DFT results

With DFT-LDA, we obtain for a sheet of 3R-MoSSe (2-layer-thick film) (remark: doubtful) an ionization energy of 4.91 eV.